Computed values

* CdCu2Zr (Fm-3m), (110) face: PBE work function 4.08 eV
* Ni2La (P6/mmm): PBE density 7.31 g/cm³, cohesive energy 4.90 eV/atom, states at Fermi level 1.30 per eV per atom